r2SCAN+U run on Mn2CrF6 (P42/mnm) (remark: has imaginary modes) finished: minimum phonon frequency (negative if imaginary) = -114 cm^-1, ω_max = 518 cm^-1, maximum longitudinal phonon frequency at the Gamma point = 516 cm^-1
r2SCAN+rVV10 run on Bi2Sn3S8 (C2/m) (remark: has imaginary modes) finished: minimum phonon frequency (negative if imaginary) = -22 cm^-1
r²SCAN run on KScF4 (C2/m) (remark: has imaginary modes) finished: minimum phonon frequency (negative if imaginary) = -49 cm^-1, ω_max = 635 cm^-1, maximum longitudinal phonon frequency at the Gamma point = 635 cm^-1
r²SCAN run on Ba2LaNbO6 (C2/m) (remark: has imaginary modes) finished: minimum phonon frequency (negative if imaginary) = -15 cm^-1, ω_max = 765 cm^-1